Formula & Space group & System & Theory & Remark & Result \\
\hline
A15 Zr3Au & Pm-3n & -1.5% biaxial strain in the (111) plane & r²SCAN & - & density of states within about 0.2 eV of the Fermi level 0.960 states/eV per atom; mean in-plane stress, positive in tension -2.730 GPa \\
Ta-W-Co compound Ta$_{2}$W$_{2}$Co & No. 139 & - & HSE06 & not the ground state & volume 16 Å³ per atom \\
Pt2P & I4/mcm & on the lattice of Ni2P & HSE06 & - & density of states within about 0.4 eV of the Fermi level 0.307 states/eV per atom \\
Ag-Zn-Bi compound AgZnBi & No. 12 & +1.2% equibiaxial strain in (010) & HISS & - & theoretical band gap 0.0 eV \\